First-principles data

Crystal & Space group & Case & Method & Remark & Result \\
\hline
Cu₃NiMg₂ & R3̄m & Zn-on-Mg substitution (ZnMg), 1 in 8 & vdW-DF-cx & - & density of states within about 0.4 eV of the Fermi level 0.392 states/eV per atom \\
Cu₆Ag & I4/mmm & Au-on-Ag substitution (AuAg), 1 in 5 & r2SCAN+SOC & - & density of states within about 0.4 eV of the Fermi level 0.282 states/eV per atom \\
Ca2RhNi3Sb4 & C222 & Pd substituting for Ni (4-fold site), 1 in 9 & r²SCAN & - & density of states within about 0.4 eV of the Fermi level 0.549 states/eV per atom \\
BiPS & Pnma & - & BEEF-vdW & - & density of states within about 0.4 eV of the Fermi level 0.112 states/eV per atom \\
Sb8Te3 & C2/m & S substituting for Te (6-fold site), 1 in 9 & r²SCAN & doubtful & density of states within about 0.4 eV of the Fermi level 0.154 states/eV per atom \\
Hf3TaNi2 & Fmm2 & neutral Hf-on-Ni antisite, 36-atom cell & r²SCAN & - & density of states within about 0.4 eV of the Fermi level 0.949 states/eV per atom \\
Mo₃TiSi₂C₆ & P3m1 & - & optB88-vdW & - & density of states within about 0.4 eV of the Fermi level 0.439 states/eV per atom \\
Hf₃Si₂ & P4/mbm & Sn-on-Si substitution (SnSi), 1 in 12 & r2SCAN+D3(BJ)+SOC & - & density of states within about 0.4 eV of the Fermi level 0.622 states/eV per atom \\
Sc2Pt2Ga & Immm & Si substituting for Ga, 1 in 6 & GGA-PBEsol & - & density of states within about 0.4 eV of the Fermi level 0.674 states/eV per atom \\
SnIn₃Pd₁₂ & P4/mmm & neutral Pd vacancy (VPd) (site 5 of 5), 32-atom cell & r²SCAN & - & density of states within about 0.4 eV of the Fermi level 0.634 states/eV per atom \\
MnCo2InN & P2/m & Sn substituting for In, 1 in 6 & r²SCAN & not the ground state & density of states within about 0.4 eV of the Fermi level 0.485 states/eV per atom; spin polarisation near the Fermi level -45.97 %; net spin moment of the cell 30.9 μB; largest spin moment on one atom 3.057 μB \\
Sn₂In₆AgAu₇ & Pmm2 & Zn-on-Sn substitution (ZnSn) (next to 2 Ag and 5 Au), 1 in 4 & HSEsol & - & density of states within about 0.4 eV of the Fermi level 0.276 states/eV per atom \\
Y₈P₃Te₄Se & R3̄m & - & optB88-vdW & - & density of states within about 0.4 eV of the Fermi level 0.379 states/eV per atom \\
W₄VSi₁₀ & Fmmm & neutral W vacancy (Vac_W) (site 2 of 2), 45-atom cell & r²SCAN & - & density of states within about 0.4 eV of the Fermi level 0.243 states/eV per atom \\
V₂CS₂ & R3̄m & As-on-S substitution (As_S), 1 in 14 & HISS & - & density of states within about 0.4 eV of the Fermi level 0.235 states/eV per atom \\
1T-palladium ditelluride & - & Ir-on-Pd substitution (IrPd), 1 in 9 & HSE & - & density of states within about 0.4 eV of the Fermi level 0.331 states/eV per atom \\
CuIr₃Sr₂Ge₄ & C222 & - & r²SCAN & - & density of states within about 0.4 eV of the Fermi level 0.548 states/eV per atom \\
Cu₃Au₂Pt & C2/m & neutral Cu-on-Pt antisite defect (CuPt), 36-atom cell & r2SCAN+D3(BJ)-ATM & - & density of states within about 0.4 eV of the Fermi level 0.273 states/eV per atom \\
Zr₅Si₂As & Fmmm & W-on-Zr substitution (WZr) (4-fold site), 1 in 20 & HSE & - & density of states within about 0.4 eV of the Fermi level 0.574 states/eV per atom \\
Ba2MgAl7 & P-4m2 & neutral Al vacancy (site 1 of 5), 30-atom cell & r2SCAN-L & - & density of states within about 0.4 eV of the Fermi level 0.400 states/eV per atom \\
CoAl₇Pd₄ & Fd3̄m & far pair & optB86b-vdW & - & density of states within about 0.4 eV of the Fermi level 0.558 states/eV per atom; spin polarisation near the Fermi level -32.89 %; net spin moment of the cell 2.497 μB; largest spin moment on one atom 1.429 μB \\
Al₃IrTa₂ & P6₃/mmc & - & rev-vdW-DF2 & - & density of states within about 0.4 eV of the Fermi level 0.544 states/eV per atom \\
gamma-molybdenum monocarbide & - & Rh-on-Mo substitution (RhMo), 1 in 18 & HSE03 & - & density of states within about 0.4 eV of the Fermi level 0.181 states/eV per atom \\
W₃Ta₂Ti & P4/mmm & Hf-on-Ta substitution (HfTa), 1 in 8 & optB86b-vdW & - & density of states within about 0.4 eV of the Fermi level 1.121 states/eV per atom \\
SnZn₂Co₂Si & Amm2 & - & MS-B86bl & - & density of states within about 0.4 eV of the Fermi level 0.569 states/eV per atom \\
Mo₂Ta & P3̄m1 & - & HSE & - & density of states within about 0.4 eV of the Fermi level 0.437 states/eV per atom \\
AlPdSr₂ & R3m & neutral Al-on-Pd antisite defect (AlPd), 28-atom cell & LDA & doubtful & density of states within about 0.4 eV of the Fermi level 0.746 states/eV per atom \\
InCu₂Pd₃ & Cmmm & - & r²SCAN & - & density of states within about 0.4 eV of the Fermi level 0.273 states/eV per atom \\
Mo₆VNb & P4/mmm & Re-on-Mo substitution (Re_Mo) (site 2 of 3), 1 in 24 & WC & - & density of states within about 0.4 eV of the Fermi level 0.543 states/eV per atom \\
MoTaS₃Te & Pm & neutral Ta vacancy (VTa) (4-fold site), 24-atom cell & HISS & - & density of states within about 0.4 eV of the Fermi level 0.160 states/eV per atom \\
Ti₂Hf₃Ge₃ & P6₃/mcm & Sn-on-Ge substitution (SnGe), 1 in 12 & r²SCAN & - & density of states within about 0.4 eV of the Fermi level 0.526 states/eV per atom \\
AuHf₄C₂S & P6̄m2 & neutral interstitial Kr atom (Krᵢ), 32-atom cell & GGA-PBEsol & - & density of states within about 0.4 eV of the Fermi level 0.334 states/eV per atom \\